DFT results

intermetallic Sc3Pd4In (P4/mmm, No. 123); DFT (r2SCAN); elastic constant (C11) 188 GPa; elastic constant (C12) 81.0 GPa; elastic constant (C13) 106 GPa; elastic constant (C33) 155 GPa; elastic constant (C44) 47.5 GPa; elastic constant (C66) 23.5 GPa
cesium copper chloride Cs3CuCl4 (Pmn21, No. 31); r²SCAN+rVV10; nearest neighbours (Cu–Cl) 2.23 Å; nearest neighbours (Cs–Cl) 3.30 Å
scandium zirconium nitride ScZr5N6 (C2/m, No. 12); DFT (r2SCAN); elastic constant (C11) 462 GPa; elastic constant (C12) 144 GPa; elastic constant (C13) 157 GPa; elastic constant (C22) 462 GPa; elastic constant (C23) 168 GPa; elastic constant (C33) 440 GPa
intermetallic Ba2Zn5Sn (Cmcm, No. 63); DFT (r2SCAN); plasma frequency 2.48 eV; rms Fermi velocity 3.23 ×10⁵ m/s; resistivity times mean free path 29.2 ×10⁻¹⁶ Ω m²; lowest plasma frequency 2.15 eV; highest plasma frequency 2.85 eV; resistivity times mean free path along best axis 23.0 ×10⁻¹⁶ Ω m²
intermetallic Ba4Ag2Au5 (P2/m, No. 10); DFT (r2SCAN); permittivity at 633 nm (ε1) -1.2; permittivity at 633 nm (ε2) 13
BaCr(AsO4)2 (C2/m); r²SCAN+U; elastic constant (C46) -6.9 GPa
intermetallic TaNbRuPt (Pmmm, No. 47); DFT (r2SCAN); permittivity at 633 nm (ε1) 8.4; permittivity at 633 nm (ε2) 26
intermetallic Ba5RhAu (C2/c, No. 15); DFT (r2SCAN); formation energy -0.30 eV per atom
zinc platinum oxide ZnPt3O6 (Cmmm, No. 65); DFT (r2SCAN); mean Bader basin volume (Zn) 9.6 Å³; mean Bader basin volume (Pt) 14.3 Å³; mean Bader basin volume (O) 10.0 Å³
strontium tin tantalum oxide SrSnTa2O7 (I-4m2, No. 119); r²SCAN shifted to the HSE06 gap; calculated onset above band gap 2.02 eV; onset of direct absorption at 10 per μm 3.91 eV; direct absorption at 589 nm 0.00 per μm; efficiency of an ideal solar cell 0.5 μm thick by direct absorption 0.6 %
Mn5Ru6Ge (Cmmm); DFT (r2SCAN); magnetic moment 1.28 μB per atom
NaZnIn(SO4)3 (R3c); DFT (r2SCAN); nearest neighbours (S–O) 1.46 Å; nearest neighbours (Zn–O) 2.06 Å; nearest neighbours (In–O) 2.10 Å; nearest neighbours (Na–O) 2.40 Å
CeSb3S6 (P21/m, No. 11); r²SCAN+rVV10; site moments (Ce) 0.97 μB
Y3Mg3IrCuAg (P-6, No. 174); DFT (r2SCAN); nearest neighbours (Mg–Cu) 2.70 Å; nearest neighbours (Y–Ir) 2.90 Å; nearest neighbours (Mg–Ag) 2.94 Å
intermetallic ZrCo4Rh (F-43m, No. 216); DFT (r2SCAN); electrons per atom (filled shells, Zr 4d) 3.2; band centre from the Fermi level (filled shells, Zr 4d) -2.79 eV; electrons per atom (filled shells, Co 3d) 7.7; band centre from the Fermi level (filled shells, Co 3d) -2.97 eV; electrons per atom (filled shells, Rh 4d) 8.3; band centre from the Fermi level (filled shells, Rh 4d) -2.73 eV
Hf3Pt2AuZn3 (P-62m); DFT (r2SCAN); elastic constant (C11) 249 GPa; elastic constant (C12) 122 GPa; elastic constant (C13) 138 GPa; elastic constant (C33) 170 GPa; elastic constant (C44) 83.5 GPa
intermetallic PtCuAu (Cmcm, No. 63); DFT (r2SCAN); nearest neighbours (Pt–Cu) 2.65 Å; nearest neighbours (Cu–Au) 2.74 Å
indium tungsten selenide InW4Se8 (F-43m, No. 216); DFT (r2SCAN); shear modulus 45.7 GPa; Young's modulus 116 GPa; Poisson ratio 0.27; density 8.83 g/cm³; hydrostatic bulk modulus 85.9 GPa; universal anisotropy index 0.19
CrPSe4 (C2/m); r²SCAN+rVV10 shifted to the HSE06 gap; refractive index at long wavelengths 2.94; electronic permittivity 8.67; refractive index at 589 nm 3.64; birefringence at long wavelengths 0.509; birefringence at 589 nm 1.041; onset of direct absorption at 1 per μm 1.60 eV
potassium lanthanum yttrium sulfide K3La2YS6 (C2/m, No. 12); hybrid DFT (HSE06); calculated band gap 3.42 eV
La4SiAsSe2 (P2/m, No. 10); r²SCAN+rVV10; states at the Fermi level per eV per atom of its element (La 5d) 0.40; states at the Fermi level per eV per atom of its element (La 4f) 0.058; states at the Fermi level per eV per atom of its element (Si 3p) 0.13; states at the Fermi level per eV per atom of its element (As 4s) 0.001; states at the Fermi level per eV per atom of its element (As 4p) 0.053; states at the Fermi level per eV per atom of its element (Se 4p) 0.047
potassium strontium indium telluride KSrInTe3 (Cmcm, No. 63); r²SCAN+rVV10; electrons per atom (filled shells, K 3p) 6.0; band centre from the valence band top (filled shells, K 3p) -13.88 eV; electrons per atom (filled shells, In 5s) 1.1; band centre from the valence band top (filled shells, In 5s) -5.85 eV; electrons per atom (filled shells, In 5p) 1.9; electrons per atom (filled shells, Te 5s) 1.8
calcium lanthanum selenide CaLa2Se4 (Fd-3m, No. 227); r²SCAN with spin–orbit coupling; valence spin splitting 0.00 meV; valence spin splitting coefficient α 0.00 eV Å; conduction spin splitting 0.00 meV; conduction spin splitting coefficient α 0.00 eV Å
NiSiP2 (P-4m2, No. 115); DFT (r2SCAN); bulk modulus 118 GPa